Relaxed structures from a DFT study of Cd on B's site beside a vacancy of N in free-standing monolayer h-BN

They can include metastable forms and reference structures, such as a clean host or a free molecule. Learned potentials proposed many of the starting structures, and made any amorphous part.

A slab (B80CdN80, charge +2, net moment 2 μB), relaxed in r2SCAN+rVV10:
161
Lattice="22.4948 0 0 -11.2474 19.4811 0 0 0 16" pbc="T T F"
B 10.002 0.001 7.279
B 12.493 0 7.276
N 10.002 1.445 7.284
N 12.494 1.444 7.276
B 8.758 2.169 7.338
B 11.248 2.168 7.279
B 13.738 2.169 7.32
N 11.248 3.613 7.299
N 13.744 3.612 7.332
B 10 4.337 7.334
B 12.496 4.337 7.32
N 0 14.421 7.34
B -1.249 15.145 7.327
B 1.249 15.145 7.337
N -1.247 16.588 7.295
N 1.247 16.588 7.302
B -2.493 17.312 7.322
B 0 17.311 7.281
B 2.493 17.312 7.331
N -2.49 18.756 7.312
N 0 18.756 7.263
N 2.491 18.756 7.312
B 7.516 -0.001 7.385
B 14.979 -0.001 7.378
N 7.512 1.445 7.395
N 14.984 1.444 7.376
N 8.753 3.613 7.357
B 7.508 4.336 7.429
B 14.989 4.335 7.395
N 7.504 5.778 7.444
N 10 5.78 7.365
N 12.496 5.78 7.35
N 14.993 5.778 7.408
B 8.753 6.502 7.413
B 11.248 6.502 7.372
B 13.744 6.502 7.389
N 8.751 7.944 7.445
N 11.248 7.946 7.417
N 13.745 7.944 7.426
B 12.497 8.667 7.444
N -3.747 12.259 7.442
N -1.249 12.256 7.413
N 1.249 12.256 7.424
B -2.497 12.979 7.403
B 0 12.977 7.39
B 2.497 12.979 7.421
N -2.498 14.422 7.363
N 2.497 14.422 7.382
B -3.744 15.144 7.396
B 3.744 15.144 7.418
N -3.742 16.589 7.38
N 3.742 16.588 7.396
B 6.273 2.171 7.501
B 16.224 2.17 7.474
N 6.26 3.612 7.504
N 16.237 3.611 7.468
N 17.49 5.774 7.539
B 6.256 6.499 7.506
B 16.241 6.499 7.469
N -3.751 7.933 7.549
N 6.253 7.94 7.503
N 16.243 7.94 7.474
B 5.002 8.658 7.529
B 7.502 8.663 7.483
B 9.999 8.667 7.453
B 14.994 8.663 7.462
B 17.494 8.658 7.502
N -4.999 10.099 7.49
N -2.498 10.092 7.498
N 0 10.089 7.514
N 2.499 10.092 7.516
N 5 10.099 7.509
N 7.501 10.107 7.508
N 10 10.111 7.509
N 12.496 10.111 7.503
N 14.994 10.107 7.495
B -6.248 10.823 7.496
B -3.748 10.815 7.476
B -1.249 10.813 7.474
B 1.25 10.813 7.484
B 3.748 10.815 7.495
B 6.248 10.822 7.513
B 8.751 10.831 7.536
B 11.248 10.832 7.543
B 13.745 10.831 7.526
N -6.247 12.265 7.508
N 3.747 12.259 7.463
N 6.248 12.265 7.526
B -4.996 12.982 7.468
B 4.996 12.981 7.49
N -4.995 14.425 7.459
N 4.994 14.424 7.484
B -6.239 15.143 7.548
B -4.984 17.312 7.469
B 4.984 17.312 7.479
N -4.973 18.756 7.47
N 4.973 18.755 7.468
N 5.032 1.444 7.626
N 17.465 1.444 7.605
B 5.019 4.336 7.604
B 17.479 4.336 7.568
N 5.007 5.775 7.579
B 3.76 6.496 7.633
B 18.737 6.495 7.599
N -1.249 7.924 7.628
N 1.25 7.925 7.642
N 3.753 7.934 7.58
B 0 8.648 7.597
B -2.499 8.651 7.559
B 2.5 8.651 7.58
N 8.751 12.275 7.599
N 11.248 12.277 7.628
N 13.745 12.275 7.587
B -7.495 12.987 7.569
B 7.496 12.986 7.587
N -7.492 14.429 7.618
N 7.492 14.428 7.637
B 6.239 15.143 7.569
N -6.233 16.588 7.575
N 6.232 16.587 7.59
B -6.202 19.478 7.619
B 6.202 19.478 7.609
N 3.77 3.612 7.749
N 18.726 3.611 7.718
N -2.507 5.77 7.719
N 2.509 5.771 7.746
B -1.253 6.489 7.731
B 1.254 6.489 7.745
B 9.998 13 7.668
B 12.498 13 7.662
B 3.807 2.174 7.791
B 18.689 2.173 7.768
B 2.532 4.343 7.845
B 19.965 4.342 7.82
N 0 5.757 7.828
N 9.998 14.443 7.786
N 12.497 14.444 7.779
B -8.737 15.149 7.757
B 8.737 15.148 7.769
B -7.468 17.302 7.753
B 7.468 17.302 7.758
N -7.429 18.749 7.788
N 7.429 18.749 7.782
B 11.248 15.176 7.883
N -8.723 16.584 7.872
N 8.723 16.584 7.879
N 2.574 1.442 8.043
N 19.921 1.442 8.026
N -1.271 3.613 8.028
N 1.272 3.613 8.041
B 0 4.333 7.985
N 11.248 16.617 8.088
B -9.955 17.313 8.139
B 9.956 17.313 8.138
B -8.641 19.444 8.085
B 8.642 19.445 8.074
B 1.401 2.224 8.2
B 21.094 2.224 8.189
N -9.795 18.699 8.427
N 9.795 18.701 8.419
Cd -0.001 0.639 8.737

A slab (B80CdN80, charge +1, net moment 1 μB), relaxed in r2SCAN+rVV10:
161
Lattice="22.4948 0 0 -11.2474 19.4811 0 0 0 16" pbc="T T F"
B 10.004 0 7.343
B 12.491 0 7.346
N 10.002 1.445 7.346
N 12.493 1.444 7.345
B 11.248 2.17 7.349
N 0 18.756 7.339
B 7.518 0 7.409
B 14.977 -0.001 7.417
N 7.513 1.445 7.416
N 14.983 1.444 7.414
B 8.759 2.169 7.384
B 13.737 2.169 7.378
N 8.754 3.613 7.407
N 11.248 3.613 7.371
N 13.742 3.613 7.394
B 10.002 4.336 7.401
B 12.494 4.336 7.392
B 14.987 4.337 7.445
N 10 5.779 7.436
N 12.496 5.779 7.424
B 11.248 6.503 7.447
N -2.497 14.422 7.437
N 0 14.422 7.434
B -3.744 15.145 7.448
B -1.247 15.145 7.412
B 1.247 15.145 7.426
N -3.741 16.588 7.422
N -1.247 16.588 7.375
N 1.247 16.588 7.386
N 3.741 16.588 7.449
B -2.493 17.312 7.381
B 0 17.312 7.362
B 2.493 17.311 7.398
N -2.489 18.756 7.363
N 2.489 18.756 7.373
B 6.275 2.17 7.501
B 16.221 2.169 7.495
N 6.26 3.613 7.514
N 16.236 3.612 7.497
B 7.509 4.337 7.465
N 7.504 5.778 7.491
N 14.992 5.778 7.462
B 6.258 6.5 7.545
B 8.753 6.502 7.477
B 13.743 6.501 7.453
B 16.238 6.499 7.51
N 8.751 7.944 7.513
N 11.248 7.945 7.489
N 13.744 7.944 7.484
N 16.243 7.94 7.513
B 7.503 8.665 7.544
B 10 8.667 7.522
B 12.495 8.667 7.506
B 14.993 8.665 7.505
B 17.493 8.658 7.538
N -5 10.099 7.524
N 14.994 10.107 7.527
B -6.25 10.823 7.526
B -3.748 10.817 7.523
B -1.249 10.814 7.546
N -6.248 12.265 7.535
N -3.747 12.259 7.495
N -1.249 12.256 7.497
N 1.249 12.256 7.514
N 3.747 12.259 7.539
B -4.996 12.981 7.507
B -2.498 12.979 7.475
B 0 12.98 7.481
B 2.498 12.979 7.505
N -4.994 14.424 7.495
N 2.497 14.422 7.465
N 4.994 14.424 7.536
B 3.743 15.145 7.481
B -4.983 17.311 7.481
B 4.983 17.31 7.505
N -4.973 18.756 7.469
N 4.973 18.755 7.483
N 5.031 1.444 7.599
N 17.464 1.444 7.6
B 5.019 4.337 7.605
B 17.477 4.336 7.586
N 5.007 5.775 7.598
N 17.489 5.775 7.567
B 18.736 6.497 7.624
N -3.752 7.934 7.584
N 3.752 7.934 7.622
N 6.253 7.94 7.556
B -2.501 8.652 7.602
B 0 8.651 7.647
B 2.502 8.652 7.631
B 5.003 8.659 7.583
N -2.499 10.092 7.554
N 0 10.09 7.585
N 2.499 10.093 7.586
N 5 10.099 7.573
N 7.501 10.106 7.57
N 9.999 10.11 7.57
N 12.496 10.11 7.554
B 1.249 10.814 7.563
B 3.749 10.818 7.566
B 6.25 10.823 7.574
B 8.75 10.83 7.593
B 11.248 10.834 7.593
B 13.745 10.83 7.562
N 6.248 12.265 7.582
N 8.751 12.274 7.641
N 13.745 12.274 7.612
B -7.496 12.988 7.59
B 4.996 12.981 7.552
B 7.496 12.987 7.628
N -7.492 14.428 7.628
B -6.241 15.142 7.562
B 6.241 15.142 7.598
N -6.233 16.587 7.573
N 6.233 16.587 7.601
B -6.204 19.478 7.593
B 6.204 19.477 7.604
N 3.769 3.612 7.726
N 18.727 3.611 7.715
N -2.508 5.77 7.731
N 2.508 5.771 7.749
B -1.254 6.489 7.748
B 3.76 6.497 7.654
N -1.25 7.925 7.667
N 1.25 7.925 7.681
N 11.248 12.276 7.662
B 10 12.999 7.698
B 12.495 12.999 7.683
N 7.492 14.428 7.662
B -7.47 17.303 7.728
B 7.47 17.303 7.749
N -7.432 18.75 7.747
B 3.807 2.173 7.756
B 18.688 2.173 7.755
B 2.531 4.341 7.827
B 19.964 4.341 7.817
N 0 5.756 7.832
B 1.254 6.489 7.76
N 9.999 14.443 7.798
N 12.497 14.444 7.785
B -8.737 15.147 7.754
B 8.738 15.147 7.776
N -8.724 16.586 7.848
N 7.431 18.75 7.762
B 11.248 15.179 7.882
N 8.725 16.585 7.866
N 2.574 1.442 7.994
N 19.921 1.441 8
N -1.271 3.611 8.009
N 1.271 3.611 8.012
B 0 4.33 7.968
B -8.643 19.443 8.039
N 11.248 16.619 8.065
B -9.96 17.314 8.107
B 9.961 17.315 8.117
B 8.643 19.442 8.051
B 1.4 2.219 8.157
B 21.095 2.22 8.158
N -9.796 18.701 8.386
N 9.796 18.702 8.399
Cd 0.001 0.636 8.661

A slab (B80CdN80), relaxed in r2SCAN+rVV10:
161
Lattice="22.4948 0 0 -11.2474 19.4811 0 0 0 16" pbc="T T F"
N 0 18.754 7.345
B 10.004 -0.002 7.358
B 12.491 -0.002 7.362
N 10.004 1.445 7.36
N 12.492 1.445 7.367
B 8.761 2.17 7.414
B 11.248 2.17 7.369
B 13.734 2.17 7.426
N 8.756 3.615 7.441
N 11.248 3.616 7.401
B 10.002 4.34 7.436
B 12.493 4.34 7.443
B -1.247 15.14 7.446
B 1.248 15.14 7.444
N -1.246 16.583 7.396
N 1.246 16.583 7.396
B -2.492 17.308 7.418
B 0 17.308 7.373
B 2.492 17.308 7.42
N -2.486 18.753 7.391
N 2.486 18.754 7.397
N 7.519 1.444 7.465
N 14.976 1.445 7.479
N 13.739 3.615 7.455
B 7.511 4.338 7.518
B 14.984 4.338 7.536
N 7.506 5.781 7.543
N 10 5.784 7.482
N 12.495 5.783 7.49
B 8.754 6.506 7.528
B 11.248 6.508 7.509
B 13.741 6.506 7.543
B -2.496 12.975 7.546
B 0 12.973 7.522
B 2.497 12.975 7.538
N -2.494 14.417 7.493
N 0 14.415 7.46
N 2.495 14.417 7.487
B -3.742 15.141 7.52
B 3.743 15.141 7.516
N -3.737 16.584 7.485
N 3.737 16.584 7.485
B -3.726 19.478 7.463
B 3.726 19.479 7.472
B 6.282 2.169 7.584
B 16.213 2.169 7.6
N 6.266 3.614 7.589
N 16.228 3.614 7.608
N 14.989 5.781 7.563
B 6.259 6.501 7.608
B 16.236 6.501 7.629
N 6.254 7.942 7.616
N 8.752 7.949 7.573
N 13.743 7.948 7.588
N 16.241 7.942 7.637
N 11.248 7.95 7.567
B 5.003 8.658 7.644
B 7.503 8.669 7.606
B 10 8.675 7.597
B 12.495 8.675 7.604
B 14.992 8.669 7.624
N -4.999 10.098 7.647
N 2.498 10.087 7.643
N 5 10.098 7.629
N 7.502 10.11 7.637
B -3.747 10.814 7.63
B -1.248 10.809 7.624
B 1.249 10.809 7.618
B 3.748 10.814 7.616
B 6.25 10.826 7.635
N -1.248 12.25 7.558
N 1.248 12.25 7.553
N -3.745 12.255 7.59
N 3.746 12.255 7.578
N 6.247 12.266 7.642
B -4.995 12.981 7.612
B 4.995 12.981 7.6
N -4.99 14.421 7.592
N 4.991 14.421 7.584
B -4.981 17.307 7.573
B 4.982 17.307 7.575
N -4.963 18.753 7.558
N 4.964 18.753 7.566
N 5.05 1.444 7.726
N 17.445 1.444 7.738
B 5.024 4.336 7.699
B 17.471 4.336 7.717
N 5.01 5.776 7.676
N 17.485 5.776 7.697
B 3.76 6.492 7.737
N -3.752 7.931 7.71
N 3.753 7.931 7.693
B -2.5 8.646 7.714
B 0 8.642 7.735
B 2.5 8.646 7.702
B 17.492 8.658 7.664
N -2.498 10.087 7.654
N 0 10.083 7.657
N 10 10.116 7.659
N 12.496 10.116 7.666
N 14.994 10.11 7.653
B -6.249 10.826 7.652
B 8.751 10.839 7.675
B 11.248 10.844 7.702
B 13.744 10.839 7.686
N -6.246 12.266 7.657
N 8.75 12.281 7.733
N 13.745 12.28 7.743
B -7.496 12.993 7.717
B 7.497 12.994 7.706
N 7.49 14.432 7.748
B -6.237 15.145 7.677
B 6.238 15.145 7.672
N -6.224 16.585 7.69
N 6.224 16.585 7.689
B -6.193 19.474 7.722
B 6.193 19.474 7.73
N 2.51 5.765 7.847
B 18.735 6.492 7.754
N -1.249 7.917 7.772
N 1.25 7.916 7.766
N 11.248 12.284 7.785
B 10 13.013 7.813
B 12.496 13.013 7.817
N -7.489 14.432 7.755
B 3.828 2.171 7.909
B 18.667 2.171 7.918
N 3.781 3.613 7.85
N 18.714 3.613 7.863
B 2.533 4.331 7.943
N 0 5.742 7.941
N -2.51 5.765 7.859
B -1.253 6.477 7.862
B 1.254 6.477 7.856
N 9.998 14.453 7.922
N 12.498 14.453 7.925
B -8.736 15.16 7.893
B 8.737 15.16 7.889
B -7.464 17.303 7.871
B 7.464 17.303 7.872
N -7.409 18.748 7.906
N 7.41 18.748 7.909
B 19.962 4.331 7.952
B 11.248 15.196 8.026
N -8.715 16.591 8.002
N 8.716 16.591 8
N -1.278 3.598 8.135
N 1.279 3.598 8.131
B 0.001 4.308 8.085
N 2.612 1.445 8.172
N 19.884 1.445 8.176
N 11.248 16.633 8.229
B -8.623 19.437 8.217
B 8.624 19.437 8.218
B 1.418 2.198 8.294
B 21.079 2.197 8.295
B -9.95 17.336 8.271
B 9.951 17.336 8.269
N -9.787 18.722 8.52
N 9.79 18.722 8.516
Cd 0.001 0.639 8.655

A slab (B80CdN80, charge +1, net moment 1 μB), relaxed in HSE06:
161
Lattice="22.4557 0 0 -11.2278 19.4472 0 0 0 16" pbc="T T F"
B 9.981 0.002 7.243
B 12.472 0.002 7.25
N 9.98 1.443 7.243
N 12.475 1.443 7.245
B 11.227 2.164 7.242
N -0.001 18.728 7.239
B 7.492 0.001 7.306
B 14.959 0.002 7.322
N 7.485 1.443 7.309
N 14.969 1.443 7.314
B 8.735 2.164 7.273
B 13.718 2.165 7.274
N 8.732 3.604 7.283
N 11.227 3.604 7.252
N 13.722 3.604 7.277
B 7.49 4.326 7.329
B 9.981 4.325 7.272
B 12.473 4.326 7.268
B 14.965 4.327 7.316
N 7.486 5.765 7.338
N 9.98 5.765 7.293
N 12.475 5.765 7.286
N 14.969 5.764 7.321
B 8.735 6.486 7.323
B 11.227 6.486 7.301
B 13.719 6.486 7.309
N 8.734 7.925 7.35
N 11.228 7.925 7.334
N 13.721 7.925 7.333
B 14.967 8.646 7.35
N -3.743 12.243 7.341
N -1.248 12.243 7.333
N 1.247 12.243 7.346
B -2.496 12.964 7.324
B 0 12.964 7.323
B 2.495 12.963 7.349
N -2.495 14.404 7.302
N 0 14.404 7.293
N 2.495 14.404 7.328
B -3.742 15.123 7.323
B -1.248 15.124 7.282
B 1.247 15.124 7.295
N -3.742 16.565 7.311
N -1.248 16.566 7.26
N 1.247 16.566 7.273
N 3.742 16.565 7.344
B -2.494 17.286 7.273
B -0.001 17.286 7.253
B 2.492 17.286 7.295
N -2.494 18.728 7.262
N 2.492 18.728 7.278
B 6.246 2.165 7.381
B 16.207 2.166 7.376
N 6.238 3.604 7.38
N 16.217 3.604 7.364
B 17.454 4.329 7.429
N 4.992 5.765 7.431
N 17.464 5.764 7.406
B 6.244 6.487 7.38
B 16.212 6.487 7.356
B 18.704 6.492 7.447
N -3.745 7.925 7.409
N 3.745 7.926 7.434
N 6.239 7.925 7.382
N 16.216 7.924 7.354
B -2.499 8.648 7.42
B 2.498 8.648 7.44
B 4.995 8.647 7.401
B 7.489 8.645 7.375
B 9.981 8.645 7.362
B 12.474 8.646 7.352
B 17.461 8.647 7.372
N -4.992 10.084 7.362
N -2.496 10.083 7.378
N 0 10.082 7.399
N 2.495 10.083 7.4
N 4.991 10.084 7.395
N 7.487 10.084 7.402
N 9.981 10.085 7.409
N 12.474 10.085 7.398
N 14.968 10.085 7.372
B -3.745 10.804 7.359
B -1.249 10.805 7.37
B 1.248 10.805 7.382
B 3.744 10.804 7.389
B 6.239 10.802 7.406
B 8.734 10.803 7.432
B 11.228 10.804 7.437
B 13.721 10.805 7.408
B 16.216 10.804 7.371
N -6.238 12.243 7.386
N 3.742 12.243 7.376
N 6.237 12.242 7.427
B -4.991 12.962 7.362
B 4.989 12.96 7.403
B 14.971 12.96 7.443
N -4.989 14.402 7.365
N 4.989 14.402 7.408
B -6.235 15.118 7.435
B 3.74 15.122 7.358
B -4.985 17.282 7.372
B 4.982 17.283 7.406
N -4.983 18.727 7.365
N 4.98 18.727 7.392
B 17.436 0.001 7.487
N 4.995 1.443 7.473
N 17.461 1.443 7.468
N 18.71 3.604 7.538
B 5.002 4.33 7.451
N -2.5 5.769 7.54
B 3.753 6.493 7.471
N -1.249 7.924 7.475
N 1.248 7.924 7.486
B 0 8.649 7.455
N 8.734 12.244 7.49
N 11.227 12.244 7.51
N 13.721 12.245 7.461
B 7.484 12.956 7.483
B 9.982 12.96 7.55
B 12.474 12.963 7.534
N -7.483 14.4 7.489
N 7.48 14.397 7.534
B 6.233 15.114 7.479
N -6.232 16.56 7.454
N 6.232 16.561 7.495
B -6.217 19.444 7.47
B 3.771 2.17 7.596
B 18.688 2.171 7.576
N 3.746 3.606 7.562
B 2.522 4.349 7.64
B 19.937 4.346 7.622
N -0.001 5.768 7.635
N 2.5 5.772 7.56
B -1.254 6.495 7.554
B 1.253 6.496 7.564
N 12.474 14.404 7.636
B -8.726 15.111 7.612
B 8.725 15.103 7.649
B -7.47 17.27 7.596
B 7.467 17.267 7.631
N -7.452 18.72 7.602
N 7.45 18.721 7.625
N 9.98 14.403 7.656
B 11.229 15.123 7.732
N -8.717 16.548 7.715
N 2.51 1.441 7.801
N 19.95 1.442 7.782
N -1.256 3.623 7.809
N 1.255 3.628 7.811
B -0.001 4.355 7.768
N 8.715 16.545 7.751
B 1.365 2.248 7.94
N 11.229 16.565 7.912
B -8.674 19.406 7.864
B 8.659 19.426 7.855
B 21.112 2.24 7.958
B 9.958 17.24 7.969
B -9.948 17.264 7.959
N -9.819 18.656 8.218
N 9.781 18.638 8.275
Cd 0.01 0.618 8.761

A slab (B80CdN80), relaxed in HSE06:
161
Lattice="22.4557 0 0 -11.2278 19.4472 0 0 0 16" pbc="T T F"
B 9.985 -0.002 7.297
N 9.985 1.443 7.301
N 12.471 1.442 7.292
B 11.228 2.167 7.299
N 11.228 3.61 7.333
N -1.245 16.554 7.325
N 1.245 16.554 7.334
B 0 17.277 7.3
N 0 18.721 7.27
N 2.483 18.72 7.349
B 1.242 19.445 7.293
N 14.952 1.441 7.44
B 8.744 2.166 7.387
B 13.712 2.166 7.361
N 8.74 3.609 7.42
N 13.717 3.609 7.381
B 9.984 4.333 7.394
B 12.472 4.333 7.372
N 12.473 5.775 7.426
N -2.492 14.392 7.431
N 0 14.39 7.389
B -1.246 15.113 7.375
B 1.246 15.113 7.389
B -2.489 17.278 7.372
B 2.489 17.277 7.382
N -2.484 18.721 7.351
N 7.505 1.442 7.468
B 7.498 4.331 7.529
B 14.959 4.33 7.471
N 9.983 5.774 7.454
N 14.964 5.771 7.492
B 8.739 6.496 7.535
B 11.228 6.498 7.471
B 13.718 6.496 7.48
N 13.719 7.935 7.54
N -3.74 12.234 7.536
N -1.246 12.228 7.487
N 1.246 12.228 7.509
B 0 12.95 7.458
B -2.493 12.952 7.482
B 2.493 12.952 7.519
N 2.491 14.392 7.462
B -3.737 15.115 7.489
B 3.736 15.115 7.523
N -3.732 16.556 7.465
N 3.731 16.555 7.487
B -3.721 19.445 7.46
B 3.721 19.444 7.45
B 6.271 2.165 7.616
B 16.187 2.164 7.577
N 6.256 3.608 7.622
N 16.202 3.607 7.563
N 7.494 5.771 7.564
N 17.456 5.765 7.64
B 6.249 6.49 7.645
B 16.209 6.489 7.564
N -3.745 7.916 7.648
N 8.738 7.935 7.599
N 11.228 7.938 7.553
N 16.213 7.928 7.574
B 17.462 8.643 7.603
B 9.983 8.66 7.616
B 12.474 8.661 7.586
B 14.966 8.655 7.577
N -4.991 10.081 7.592
N -2.493 10.069 7.588
N 0 10.064 7.607
N 2.494 10.069 7.638
N 14.967 10.093 7.628
B -6.239 10.808 7.621
B -3.741 10.795 7.571
B -1.246 10.789 7.56
B 1.247 10.789 7.584
B 3.742 10.796 7.635
N -6.236 12.245 7.647
N 3.739 12.234 7.593
B -4.987 12.959 7.587
B 4.986 12.959 7.642
N -4.982 14.397 7.584
N 4.981 14.397 7.627
B -4.972 17.277 7.593
B 4.971 17.276 7.607
N -4.954 18.721 7.588
N 4.953 18.72 7.586
B 5.016 4.328 7.74
B 17.442 4.327 7.678
N 5.003 5.766 7.718
B 18.703 6.48 7.702
N -1.247 7.902 7.725
N 3.747 7.917 7.721
N 6.244 7.928 7.662
B -2.495 8.631 7.654
B 0 8.627 7.697
B 2.496 8.632 7.706
B 4.995 8.644 7.685
B 7.491 8.654 7.652
N 4.991 10.081 7.672
N 7.489 10.093 7.698
N 9.983 10.099 7.704
N 12.474 10.099 7.676
B 6.239 10.807 7.693
B 8.737 10.821 7.737
B 11.229 10.825 7.742
B 13.72 10.821 7.693
N 6.235 12.245 7.707
B -7.482 12.971 7.742
B -6.226 15.119 7.708
B 6.225 15.118 7.737
N -6.211 16.556 7.737
N 5.042 1.442 7.78
N 17.414 1.442 7.754
N 18.682 3.606 7.849
N -2.505 5.754 7.822
B -1.251 6.466 7.83
B 3.755 6.481 7.769
N 1.247 7.903 7.752
N 8.735 12.259 7.809
N 11.229 12.263 7.848
N 13.722 12.259 7.776
B 7.483 12.971 7.781
N -7.475 14.407 7.803
N 7.475 14.407 7.827
N 6.21 16.556 7.756
B -6.179 19.44 7.776
B 6.179 19.44 7.768
B 18.636 2.167 7.933
N 3.774 3.607 7.894
B 19.928 4.324 7.936
N 0 5.734 7.928
N 2.506 5.756 7.868
B 1.251 6.467 7.855
B 9.983 12.991 7.888
B 12.475 12.991 7.876
B -7.447 17.272 7.941
B 3.82 2.167 7.959
B 2.528 4.325 7.971
N 9.98 14.428 8.003
N 12.477 14.428 7.999
B -8.718 15.133 7.962
B 8.719 15.134 7.972
B 7.446 17.272 7.951
N -7.391 18.715 7.979
N 7.389 18.715 7.981
N -1.276 3.594 8.136
N 1.274 3.594 8.149
B -0.001 4.304 8.086
B 11.229 15.171 8.109
N -8.696 16.561 8.083
N 8.696 16.561 8.087
N 2.603 1.444 8.221
N 19.851 1.446 8.213
B 1.408 2.198 8.322
B 21.045 2.198 8.318
N 11.228 16.606 8.316
B -8.604 19.404 8.287
B 8.602 19.405 8.288
B -9.928 17.305 8.356
B 9.928 17.306 8.36
N -9.762 18.689 8.603
N 9.759 18.691 8.608
Cd -0.001 0.627 8.73

A slab (B80CdN80, charge +2), relaxed in HSE06:
161
Lattice="22.4557 0 0 -11.2278 19.4472 0 0 0 16" pbc="T T F"
B 9.986 0 7.237
B 12.471 0 7.237
N 9.983 1.442 7.243
N 12.474 1.442 7.24
B 11.228 2.166 7.247
N 0 18.724 7.226
B 7.499 0.002 7.326
B 14.958 0.001 7.328
N 7.493 1.443 7.336
N 14.964 1.442 7.33
B 8.738 2.164 7.295
B 13.719 2.164 7.287
N 8.735 3.606 7.33
N 11.228 3.606 7.282
N 13.721 3.605 7.316
B 9.984 4.327 7.325
B 12.473 4.326 7.316
B -1.244 15.12 7.328
B 1.245 15.12 7.339
N -3.738 16.561 7.348
N -1.246 16.56 7.276
N 1.246 16.56 7.283
B -2.492 17.282 7.289
B 0 17.284 7.255
B 2.493 17.282 7.3
N -2.489 18.724 7.266
N 2.489 18.724 7.271
B 6.257 2.165 7.442
B 16.2 2.164 7.43
N 16.213 3.605 7.445
B 7.492 4.329 7.411
B 14.965 4.328 7.388
N 9.982 5.768 7.384
N 12.475 5.768 7.371
N 14.968 5.766 7.424
B 8.735 6.487 7.444
B 11.228 6.49 7.405
B 13.722 6.487 7.418
B -2.495 12.958 7.431
B 0 12.961 7.425
N -2.495 14.399 7.371
N 0 14.398 7.353
N 2.495 14.399 7.395
B -3.739 15.122 7.388
B 3.739 15.122 7.416
N 3.739 16.561 7.367
B -4.977 17.283 7.419
B 4.977 17.282 7.435
N -4.971 18.724 7.4
N 4.971 18.723 7.407
N 17.445 1.441 7.544
N 6.244 3.605 7.467
N 7.489 5.766 7.456
B 6.246 6.485 7.53
B 16.212 6.485 7.492
N 8.736 7.927 7.503
N 11.228 7.928 7.474
N 13.721 7.928 7.473
N 16.216 7.925 7.511
B -4.992 8.642 7.542
B 7.489 8.648 7.546
B 9.984 8.647 7.519
B 12.473 8.648 7.503
B 14.968 8.648 7.506
N -4.991 10.082 7.528
N -2.494 10.078 7.548
N 14.968 10.087 7.54
B -3.741 10.801 7.516
B -1.246 10.797 7.527
B 1.246 10.797 7.543
B 16.216 10.802 7.534
N -6.237 12.243 7.538
N -3.741 12.239 7.473
N -1.247 12.238 7.456
N 1.247 12.238 7.472
N 3.741 12.239 7.513
B -4.987 12.958 7.489
B 2.496 12.958 7.459
B 4.987 12.958 7.531
N -4.988 14.4 7.46
N 4.988 14.4 7.497
B -6.233 15.115 7.537
N -6.227 16.56 7.535
B -6.201 19.445 7.54
B 6.202 19.444 7.543
N 5.012 1.442 7.551
B 5.005 4.327 7.579
B 17.453 4.326 7.554
N 4.996 5.764 7.586
N 17.461 5.763 7.552
B 18.705 6.486 7.622
N -3.744 7.921 7.589
N 3.745 7.921 7.625
N 6.241 7.925 7.555
B -2.497 8.638 7.605
B 0 8.64 7.649
B 2.497 8.639 7.632
B 4.993 8.642 7.585
N 0 10.076 7.573
N 2.495 10.078 7.578
N 4.991 10.082 7.575
N 7.488 10.087 7.582
N 9.982 10.089 7.587
N 12.475 10.089 7.57
B 3.742 10.801 7.556
B 6.24 10.802 7.58
B 8.734 10.807 7.611
B 11.228 10.812 7.616
B 13.723 10.807 7.581
N 6.237 12.243 7.583
N 13.721 12.251 7.634
B -7.483 12.965 7.599
B 7.483 12.964 7.636
N -7.48 14.402 7.627
B 6.233 15.115 7.568
N 6.227 16.559 7.556
B 3.788 2.168 7.726
B 18.669 2.167 7.717
N 3.756 3.604 7.705
N 18.7 3.603 7.688
N -2.502 5.762 7.731
B 3.752 6.487 7.652
N -1.248 7.915 7.673
N 1.248 7.915 7.686
N 8.735 12.25 7.663
N 11.228 12.251 7.691
B 9.984 12.971 7.723
B 12.473 12.972 7.709
N 7.48 14.401 7.658
B -7.46 17.276 7.699
B 7.46 17.276 7.713
N -7.426 18.719 7.71
N 7.427 18.719 7.716
B 2.524 4.334 7.821
B 19.932 4.334 7.806
N 0 5.751 7.839
N 2.503 5.762 7.751
B -1.251 6.481 7.754
B 1.252 6.481 7.766
N 9.981 14.415 7.819
N 12.475 14.415 7.807
B -8.721 15.118 7.759
B 8.722 15.117 7.778
N -8.711 16.555 7.837
N 8.712 16.555 7.85
B 11.229 15.151 7.905
N 2.553 1.437 7.979
N 19.903 1.438 7.976
N -1.265 3.607 8.002
N 1.265 3.607 8.008
B 0 4.33 7.968
B -8.632 19.408 8.028
B 8.633 19.409 8.029
B 21.074 2.219 8.148
N 11.229 16.588 8.08
B -9.942 17.28 8.115
B 9.944 17.281 8.12
B 1.382 2.219 8.151
N -9.77 18.661 8.413
N 9.771 18.662 8.414
Cd 0.001 0.613 8.774
